Simulation summary

1. a-SiO2 (4.1 OH/nm²), band of the bend of OH bonded to Si (the highest in wavenumber of 3 such; one mode per cell) at the reacting site before the step O-H* + SiMe3(NC4H8) → O-SiMe2(NC4H8)* + CH4, in-plane cell area of 1.5 nm²: r2SCAN+rVV10 (remark: such values missed their lab check in r2SCAN+rVV10; one small patch, and a learned potential made the glass) harmonic frequency 1073 cm^-1, harmonic wavenumber after deuteration (H → D) 827 cm^-1